{"compound": "Sc2PBr2Cl", "space_group": "Pmmm", "method": "DFT-PBE", "longest distance from Cl to its first shell of neighbours [Å]": 2.590}
{"compound": "PbSiCl6", "space_group": "C2", "system": "uniaxially strained by +2.4% along [100]", "method": "PBE+D3(BJ)", "longest distance from Cl to its first shell of neighbours [Å]": 2.250, "mean transverse strain [%]": -0.738}
{"compound": "orthorhombic calcium chloride", "space_group": "Pnnm", "method": "DFT-PBEsol", "longest distance from Cl to its first shell of neighbours [Å]": 2.722}
{"compound": "barium chloride", "space_group": "Pnma", "system": "under biaxial strain of -0.75% in the (100) plane", "method": "DFT-PBEsol", "longest distance from Cl to its first shell of neighbours [Å]": 3.799, "strain normal to the (100) plane [%]": 0.745}
{"compound": "laurionite (HPbOCl)", "method": "rev-vdW-DF2", "longest distance from Cl to its first shell of neighbours [Å]": 2.627}
{"compound": "FeCl2", "space_group": "C2/m", "system": "+1.5% uniaxial strain along [010]", "method": "rev-vdW-DF2", "remark": "not the ground state", "longest distance from Cl to its first shell of neighbours [Å]": 2.458}
{"compound": "BeBrCl", "space_group": "Ima2", "method": "r2SCAN+D3(BJ)", "longest distance from Cl to its first shell of neighbours [Å]": 2.025}
{"compound": "orthorhombic lead(II) chloride", "system": "under biaxial strain of +0.75% in the (010) plane", "method": "DFT-r2SCAN", "longest distance from Cl to its first shell of neighbours [Å]": 3.150}
{"compound": "NiZnN2Cl2", "space_group": "Amm2", "method": "rev-vdW-DF2", "longest distance from Cl to its first shell of neighbours [Å]": 2.309}
{"compound": "AlCuCl2Br2", "space_group": "Cm", "system": "uniaxially strained by -2% along [010]", "method": "PBE+D3(BJ)", "longest distance from Cl to its first shell of neighbours [Å]": 2.357, "mean transverse strain [%]": 0.466}
{"compound": "ordered Hf0.5Zr0.5Cl4", "space_group": "P2", "system": "under biaxial strain of +3% in the (001) plane", "method": "PBE+D3(BJ)", "longest distance from Cl to its first shell of neighbours [Å]": 2.683, "strain normal to the (001) plane [%]": -1.045}
{"compound": "cesium strontium chloride", "space_group": "P1", "method": "DFT-PBE", "longest distance from Cl to its first shell of neighbours [Å]": 2.860}
{"compound": "HfZrBr4Cl4", "space_group": "P2", "system": "-1.5% uniaxial strain along [100]", "method": "PBE+D3(BJ)", "longest distance from Cl to its first shell of neighbours [Å]": 2.647, "mean transverse strain [%]": 0.371}
{"compound": "ordered Ba0.5Sr0.5FCl", "space_group": "Imma", "system": "uniaxially strained by -0.75% along [001]", "method": "DFT-r2SCAN", "longest distance from Cl to its first shell of neighbours [Å]": 3.671, "mean transverse strain [%]": 0.267}